Calculated properties

Task: estimate the PBEsol result for Ag2HgSnSTe3 [Cm].
Answer: ΔHf -0.1 eV atom⁻¹

Task: estimate the PBEsol result for Hg2SSe [P-4m2].
Answer: ΔHf -0.2 eV atom⁻¹

Task: estimate the r2SCAN result for NaBeAs [P-6m2].
Answer: ΔHf -0.5 eV atom⁻¹

Task: estimate the HSE06 result for InSnI3 [C2/m].
Answer: ΔHf -0.6 eV atom⁻¹

Q: What does rVV10 give for Zr2Se3Te [P3m1]?
A: The ΔHf is -1.2 eV atom⁻¹.

Q: What does vdW-DF give for LaAg2Au2In [Imm2] (remark: doubtful: it includes the strain energy of another functional's geometry)?
A: The ΔHf is -0.3 eV atom⁻¹.

Task: estimate the HSE06 result for Mg2AgZn2Hg [C2/m].
Answer: ΔHf -0.1 eV atom⁻¹

Q: What does r2SCAN+SOC give for Pt4Ge4TeS3 [R3]?
A: The ΔHf is -0.6 eV atom⁻¹.

Q: What does LDA give for Cs2YScS4 [P-3m1] (remark: doubtful: it includes the strain energy of another functional's geometry)?
A: The ΔHf is -1.9 eV atom⁻¹.

Task: estimate the r2SCAN+D3(BJ)-ATM result for CdZn4S3Se2 [R3m] (remark: doubtful: it includes the strain energy of another functional's geometry).
Answer: ΔHf -0.9 eV atom⁻¹

Task: estimate the LAK result for InGa2P2Sb [Cm] (remark: doubtful: it includes the strain energy of another functional's geometry).
Answer: ΔHf -0.4 eV atom⁻¹

Task: estimate the r2SCAN+SOC result for CaWS4 [I41/a].
Answer: ΔHf -1.1 eV atom⁻¹